Simulation summary

We ran r²SCAN+rVV10 on a (31-2)-oriented surface of NaGe<sub>2</sub>Br<sub>5</sub> in No. 5 and found that its surface energy is 0.19 J/m².
When the (0001) surface of CoNi3 in P63/mmc is calculated with DFT-r2SCAN, the surface energy is 2.13 J/m².
We ran r²SCAN+rVV10 on the (100) surface of Cs2SnTe4 in Pnma and found that its surface energy is 0.27 J/m².
We ran r²SCAN+rVV10 on a (120)-oriented surface of Ti<sub>3</sub>Ru<sub>3</sub>AsP<sub>2</sub> in No. 62 and found that its surface energy is 2.32 J/m².
When a (110)-oriented surface of NbSbF<sub>10</sub> in No. 2 is calculated with r²SCAN+rVV10, the surface energy is 0.16 J/m².
When a (11-20)-oriented surface of In-Sn-Bi compound InSnBi in No. 194 is calculated with r²SCAN+rVV10, the surface energy is 0.45 J/m².
When a (121)-oriented surface of Na<sub>2</sub>BiSbS<sub>4</sub> in No. 11 is calculated with DFT-r2SCAN, the surface energy is 0.29 J/m².
When a (10-11)-oriented surface of Sc<sub>4</sub>AsSe<sub>3</sub> in No. 164 is calculated with DFT-PBEsol, the surface energy is 1.02 J/m².
When a (111)-oriented surface of scandium iridium sulfide (ScIrS<sub>3</sub>) in No. 62 is calculated with DFT-r2SCAN, the surface energy is 0.83 J/m².
When a (10-11)-oriented surface of praseodymium bismuth palladium telluride (Pr<sub>4</sub>BiPdTe<sub>3</sub>) in No. 160 is calculated with r²SCAN+rVV10, the surface energy is 0.64 J/m².
We ran r²SCAN+rVV10 on a (110)-oriented surface of bcc sulfur hexafluoride and found that its surface energy is 0.07 J/m².
We ran DFT-r2SCAN on a (11-26)-oriented surface of Gd-Fe-Ni compound Gd<sub>2</sub>Fe<sub>3</sub>Ni<sub>7</sub> in No. 160 and found that its surface energy is 1.82 J/m².
We ran r²SCAN+rVV10 on a (100)-oriented surface of cesium cadmium aluminum arsenide (CsCdAlAs<sub>2</sub>) in No. 62 and found that its surface energy is 0.48 J/m².
When a (110)-oriented surface of LTB (Li<sub>2</sub>B<sub>4</sub>O<sub>7</sub>) in No. 110 is calculated with DFT-r2SCAN, the surface energy is 1.30 J/m².
We ran r²SCAN+rVV10 on a (0001)-oriented surface of silver bismuth telluride (AgBi<sub>4</sub>Te<sub>2</sub>) in No. 160 and found that its surface energy is 0.29 J/m².
We ran DFT-r2SCAN on a (100)-oriented surface of strontium hafnium oxide (Sr<sub>2</sub>HfO<sub>4</sub>) in No. 61 and found that its surface energy is 1.09 J/m².
When a (121)-oriented surface of orthorhombic calcium titanate is calculated with DFT-r2SCAN, the surface energy is 1.17 J/m².
We ran DFT-r2SCAN on a (010)-oriented surface of tungsten(VI) oxide (WO<sub>3</sub>) in No. 19 and found that its surface energy is 0.81 J/m².
We ran DFT-r2SCAN on a (331)-oriented surface of Ga<sub>4</sub>As<sub>3</sub>N in No. 215 and found that its surface energy is 0.73 J/m².
When a (211)-oriented surface of iridium aluminum silicide (IrAlSi) in No. 64 is calculated with DFT-r2SCAN, the surface energy is 1.82 J/m².
We ran DFT-r2SCAN on a (210)-oriented surface of cesium telluride (Cs<sub>8</sub>Te) in No. 87 (remark: perhaps lowered by a distortion) and found that its surface energy is 0.07 J/m².
When a (10-15)-oriented surface of WMoSe<sub>2</sub>S<sub>2</sub> in No. 187 is calculated with r²SCAN+rVV10 (remark: may be polar), the surface energy is 1.14 J/m².
We ran r²SCAN+rVV10 on a (110)-oriented surface of bismuth vanadium oxide (BiV<sub>3</sub>O<sub>9</sub>) in No. 12 and found that its surface energy is 0.54 J/m².
When a (100)-oriented surface of half-Heusler TiNiPb (nonmagnetic calculation) is calculated with DFT-r2SCAN, the surface energy is 1.72 J/m².